Simulation summary

Crystal  Case  Theory  Remark  Distance from Bi to its nearest atom [Å]
amorphous La2O3 with one added Bi atom  for q = +1, averaged over cells with only the lowest-energy site of each counted  DFT-r2SCAN  this method missed its lab check; a learned potential made the glass  2.20